Simulation summary

- Sr4SnO6 in #167: HSE06 calculated electronic band gap 4.7 eV
- Ir3Zn7 in #12: HSE06 calculated electronic band gap 0.0 eV
- LiAuS2 in #12, (100) slab, 16.8 Å film: PBEsol (remark: doubtful: two programs disagree under PBEsol) calculated electronic band gap 0.1 eV
- InSn in #59, (001) slab, 13.4 Å film: PBEsol calculated electronic band gap 0.0 eV [experiment: bulk InSn (phase not stated): band gap 0 eV (a metal, no gap)]